DFT results

Ta solute at the (21-31) twin boundary in hexagonal close-packed Ru, 1 solute atom per 0.93 nm²
functional: r²SCAN
remark: this method missed its lab check
segregation energy at the preferred site with respect to the substitutional position in bulk Ru (negative = exothermic): -0.58 eV